Computed values

geikielite (magnesium titanate) in R-3 was studied in DFT (PBE) (remark: doubtful), where its hole effective mass (harmonic mean over directions) equals 2.415 m_e.
trigonal Sn3ZrS4Se4 in P-3m1 (constrained to the Sn3GeS4Se4 lattice) was studied in r²SCAN+D3(BJ), where its hole effective mass (harmonic mean over directions) equals 0.529 m_e.
low-temperature lithium arsenate was studied in r²SCAN+D4, where its hole effective mass (harmonic mean over directions) equals 3.040 m_e.
Within DFT (PBEsol), cubic Ag3YBr6 in Fm-3m (constrained to the Na3YBr6 lattice) (remark: doubtful: the gap is so narrow that the bands may be inverted) is found to have a hole effective mass (harmonic mean over directions) of 0.613 m_e.
WMoS2Se2 in Cm was studied in PBE+D3(BJ), where its hole effective mass (harmonic mean over directions) equals 0.764 m_e.
Within DFT (PBEsol), TiO2-II in Pbcn is found to have a hole effective mass (harmonic mean over directions) of 1.515 m_e. Experimentally, TiO2 (anatase, I41/amd) has a hole mass of 0.8 m_e (298 K).
orthorhombic SnSi2O6 in C222 (under biaxial strain of -1.5% in the (100) plane) was studied in r2SCAN meta-GGA (remark: doubtful), where its hole effective mass (harmonic mean over directions) equals 2.776 m_e.
Within DFT (PBE), rhombohedral MgZn3SnO6 in R3m ([1-100] axis strained uniaxially by +1%) (remark: doubtful: the gap is so narrow that the bands may be inverted) is found to have a hole effective mass (harmonic mean over directions) of 0.458 m_e.
A 2D slab of Bi3SbTe6 (-3% in-plane biaxial strain) was studied in DFT (PBEsol), where its hole effective mass (harmonic mean over directions) equals 0.288 m_e, its strain energy equals 14.41 meV atom⁻¹ and its average in-plane stress σ_2D (+ tensile, − compressive) equals -2.444 N/m.
Within DFT (PBE), ZrO2 in Pca21 (-1% biaxial strain in the (001) plane) is found to have a hole effective mass (harmonic mean over directions) of 1.918 m_e, a strain energy of 2.888 meV atom⁻¹ and a direction-averaged in-plane stress σ_ip (positive for tension) of -4.062 GPa.
Within LAK, Pb2ZrHfO6 in Pmm2 (remark: doubtful) is found to have a hole effective mass (harmonic mean over directions) of 0.649 m_e.
LaAlSe3 in R-3c was studied in AM05, where its hole effective mass (harmonic mean over directions) equals 0.304 m_e.
trigonal In2AlP2As in P3m1 was studied in DFT (PBEsol), where its hole effective mass (harmonic mean over directions) equals 0.108 m_e.
orthorhombic SrSc2ZrO6 in Pmc21 was studied in DFT (PBEsol), where its hole effective mass (harmonic mean over directions) equals 1.611 m_e.
InGaO3 in R3c was studied in GLLB-SC (remark: doubtful), where its hole effective mass (harmonic mean over directions) equals 1.804 m_e.
monoclinic BaPbZr2O6 in Pm was studied in DFT (PBEsol), where its hole effective mass (harmonic mean over directions) equals 0.695 m_e.
Within DFT (PBEsol), LiAg3Al4O8 in C2 is found to have a hole effective mass (harmonic mean over directions) of 4.169 m_e.
A 2D slab of ordered InSe0.5S0.5 was studied in DFT (PBE) (remark: doubtful), where its hole effective mass (harmonic mean over directions) equals 3.531 m_e.
Within PBE+D3(BJ), 1T-hafnium disulfide (applied [1-100]–[0001] shear of +3.38%) is found to have a hole effective mass (harmonic mean over directions) of 0.644 m_e, a strain energy of 0.888 meV atom⁻¹ and a shear stress τ of 0.367 GPa.
Within r²SCAN+D3(BJ), CuAu-ordered GaAs0.5P0.5 (under biaxial strain of -4.5% in the (001) plane) is found to have a hole effective mass (harmonic mean over directions) of 0.188 m_e, a strain energy of 41.76 meV atom⁻¹ and a direction-averaged in-plane stress σ_ip (positive for tension) of -7.340 GPa.
Within DFT (PBE), rhombohedral barium hexafluorostannate (BaSnF6) in R-3 ((0001)-plane biaxial strain: +1.5%, cell clamped out of plane) (remark: doubtful) is found to have a hole effective mass (harmonic mean over directions) of 3.701 m_e.
Within r2SCAN meta-GGA, monoclinic sodium hydrogen selenate (NaHSeO4) in P21/c (remark: doubtful) is found to have a hole effective mass (harmonic mean over directions) of 6.478 m_e.
Within DFT (PBEsol), rhombohedral Sc3AlO6 in R32 (remark: doubtful) is found to have a hole effective mass (harmonic mean over directions) of 1.264 m_e.
trigonal barium nickel tantalate (Ba3NiTa2O9) in P-3m1 was studied in r2SCAN meta-GGA (remark: doubtful), where its hole effective mass (harmonic mean over directions) equals 4.019 m_e.
orthorhombic ordered Mo0.25W0.75S2 in Imm2 ((010)-plane biaxial strain: -3%, cell clamped out of plane) was studied in PBE+D3(BJ), where its hole effective mass (harmonic mean over directions) equals 0.769 m_e, its strain energy equals 32.02 meV atom⁻¹ and its direction-averaged in-plane stress σ_ip (positive for tension) equals -10.27 GPa.
Within GFN1-xTB (tight binding), monoclinic AlB3N2P2 in Cm is found to have a hole effective mass (harmonic mean over directions) of 0.372 m_e, an arithmetic mean of the Voigt and Reuss shear moduli of 94.19 GPa, a Hill-averaged Young's modulus of 237.0 GPa, a ν_H of 0.258 and a Vickers hardness predicted by an empirical model of 14.22 GPa.
Within PBE+D3(BJ), monoclinic Mg2ZnCl6 in C2/m (constrained to the Mg2CdCl6 lattice) (remark: doubtful) is found to have a hole effective mass (harmonic mean over directions) of 1.716 m_e.
Within DFT (PBEsol), monoclinic CdZn2SeTe2 in Cm ((010)-plane biaxial strain: +2.4%, cell clamped out of plane) is found to have a hole effective mass (harmonic mean over directions) of 0.136 m_e, a strain energy of 11.32 meV atom⁻¹ and a direction-averaged in-plane stress σ_ip (positive for tension) of 2.580 GPa.
tetragonal KSrBr3 in P4/mbm (constrained to the KSrCl3 lattice) was studied in PBE+D3+SOC (remark: doubtful), where its hole effective mass (harmonic mean over directions) equals 0.959 m_e.
Within r2SCAN meta-GGA, orthorhombic Al2ZrO5 in Cmcm (under biaxial strain of +1% in the (001) plane) is found to have a hole effective mass (harmonic mean over directions) of 1.152 m_e, a strain energy of 2.163 meV atom⁻¹ and a direction-averaged in-plane stress σ_ip (positive for tension) of 3.088 GPa.
elpasolite CLYC was studied in r2SCAN meta-GGA (remark: doubtful), where its hole effective mass (harmonic mean over directions) equals 1.614 m_e.
orthorhombic K5RbS6 in Amm2 was studied in r2SCAN meta-GGA, where its hole effective mass (harmonic mean over directions) equals 2.135 m_e.